HfCo2Al (I4/mmm); HSEsol; calculated bandgap energy 0.00 eV
ZrNb2Pd3Zn6 (Imm2); HSE; calculated bandgap energy 0.00 eV
RbTaOI3Br (P1); HSE06+D3(BJ); calculated bandgap energy 1.78 eV
Ni6Ge2Si (P-62m), +2% biaxial strain in the (0001) plane, other dimensions held; HSE; calculated bandgap energy 0.00 eV
MgCuGa (I4mm); SCAN+rVV10; calculated bandgap energy 0.00 eV
Pd8Te (I4/mmm), -2% uniaxial strain along [001]; r²SCAN; calculated bandgap energy 0.00 eV
AuZn5 (P-62m), at 7.5 GPa; HSE; calculated bandgap energy 0.00 eV
MoIr5 (Cmmm), at 8 GPa; GGA-PBEsol; calculated bandgap energy 0.00 eV